Simulation summary

Q: What does HSE06 hybrid DFT give for Al₃NbO₇ [#62]?
A: The calculated smallest direct gap is 4.206 eV.